{"formula": "V2Ni2SrO8", "sg": "No. 110", "xc": "r2SCAN+U, for one domain at 0 K", "unsigned longitudinal piezoelectric modulus d in the c direction [pC/N]": 5.4}
{"formula": "AlSiCN", "sg": "No. 156", "xc": "r2SCAN, for one domain at 0 K", "unsigned longitudinal piezoelectric modulus d in the c direction [pC/N]": 2.6}
{"formula": "CdCa3Te4", "sg": "No. 215", "xc": "r2SCAN+rVV10, for one domain at 0 K", "unsigned longitudinal piezoelectric modulus d in the c direction [pC/N]": 0.0}
{"formula": "β-NaFeO2-type magnesium tin nitride", "xc": "r2SCAN, for one domain at 0 K", "unsigned longitudinal piezoelectric modulus d in the c direction [pC/N]": 8.8}